DFT results

Within DFT (r2SCAN), a (110) film of Nb8Mo (about 14 Å thick) is found to have a theoretical band gap of 0.00 eV.
Within DFT (r2SCAN), the (001) surface of Ta6RhPt5 in Immm (11.8 Å film) is found to have a mean distance to the nearest neighbour of 2.772 Å, a distance between the film's outermost nuclei of 9.903 Å and a shortest distance between two atoms of 2.741 Å.